Task: estimate the r2SCAN, from the optical spectrum result for Ca2GeAsN2 [P4mm] (wavelength: 633, thickness: 20).
Answer: plasma frequency of the conduction electrons 4.95 eV

Task: estimate the r2SCAN meta-GGA result for Chevrel phase InMo6Se8 [R-3].
Answer: cell volume per atom 22 A^3/atom

Task: estimate the r2SCAN+rVV10, for the best-conducting or the mean polarisation result for Sn$_4$Ba$_3$F$_2$ [I4/mmm].
Answer: first plasmon energy E$_p$ (best-conducting or mean polarisation) 8.52 eV

Task: estimate the r2SCAN+rVV10 result for Nb$_3$AsTe$_3$ [P6$_3$/m].
Answer: plasma frequency maximized over polarization directions 2.22 eV and maximum-to-minimum plasma frequency ratio 1.69

Task: estimate the r2SCAN meta-GGA result for copper(I) tetracyanoborate [P-43m].
Answer: ion-clamped dielectric constant (r²SCAN) 3.12

Task: estimate the r2SCAN+rVV10 result for CrKSe$_3$ [Cmcm].
Answer: mass per unit volume 4.45 g/cc and E$_{coh}$ 3.42 eV/atom

Task: estimate the r2SCAN+rVV10 result for RhTi$_3$H [P4$_2$/mmc].
Answer: cell volume per atom 13 A^3/atom

Task: estimate the r2SCAN+rVV10 result for CuLuSe$_2$ [P3m1].
Answer: net magnetization 0.0 μB per atom

Task: estimate the r2SCAN meta-GGA result for Ba2CaI3Br3 [P-62m].
Answer: electronic contribution to the dielectric constant 4.05

Q: What does r2SCAN+rVV10 give for BiCs$_2$Br$_5$ [Pnma]?
A: The calculated VBM–CBM gap is 3.4 eV.

Q: What does r2SCAN+rVV10 give for PdP$_4$S$_4$ [P4$_2$/n]?
A: The cell volume per atom is 20 A^3/atom.

Q: What does r2SCAN meta-GGA give for dicesium trisulfide [Cmc2$_1$]?
A: The electronic contribution to the dielectric constant is 3.70.

Task: estimate the PET-MAD, by heating in classical dynamics result for Al3BC3 [P63/mmc] (temperature: 1600).
Answer: temperature of the first symmetry change of the time-averaged structure in molecular dynamics with a universal interatomic potential 450 K

Q: What does r2SCAN+rVV10 give for Tl$_3$RbBr$_4$ [Pm-3m]?
A: The cell volume per atom is 37 A^3/atom.

Q: What does r2SCAN meta-GGA give for Li9NS3 [Pm-3m]?
A: The highest hole effective mass in any crystal direction is 2.17 m_e, the vertical energy spacing from the valence band edge to the next band below is 0.00 eV, the smallest direct gap between the first and second conduction bands near the band edge is 0.00 eV and the minimum splitting between the top two valence bands near the VBM is 0.00 eV.

Task: estimate the r2SCAN meta-GGA result for CsCaTaO₄ [#148].
Answer: net magnetization 0.0 μB per atom

Task: estimate the HSE06 hybrid DFT result for AgLi$_2$Sb [F-43m].
Answer: calculated minimum direct energy gap 0.90 eV

Task: estimate the r2SCAN+rVV10 result for Na3VO4 [Pmn21].
Answer: mass per unit volume 2.64 g/cc and E$_{coh}$ 4.82 eV/atom
In the lab, Na3VO4 (cubic) shows a density of 2.722 g/cm³.

Task: estimate the DD-r2SCANH with spin-orbit coupling result for LiTl4F5 [I4/m].
Answer: smallest vertical gap relative to the band gap E$_g$, both from DD-r2SCANH 0.00 eV

Q: What does r2SCAN meta-GGA give for GaMo$_3$Sc$_2$Si$_3$ [P-1]?
A: The calculated VBM–CBM gap is 0.0 eV.

Q: What does DD-r2SCANH with spin-orbit coupling give for PbCl2-type thorium(IV) sulfide?
A: The calculated VBM–CBM gap is 1.9 eV.

Task: estimate the DFT (PBEsol) result for Pd4Al5Si3 [P-43m].
Answer: ΔE$_f$ -0.6 eV/atom

Q: What does r2SCAN meta-GGA give for ThMoB4 [Cmmm]?
A: The mass per unit volume is 9.02 g/cc, the decomposition energy (negative if stable) is -21 meV/atom, the E$_{coh}$ is 6.64 eV/atom and the DOS at E$_F$ is 0.32 per eV per atom.
In the lab, ThMoB4 (Cmmm) shows a density of 9.05 g/cm³ (X-ray density, X-ray diffraction).

Task: estimate the r2SCAN+rVV10 result for ordered Sr$_{0.5}$Ca$_{0.5}$TiO$_3$ [Pmn2$_1$] (without spin polarization).
Answer: calculated minimum direct energy gap 2.69 eV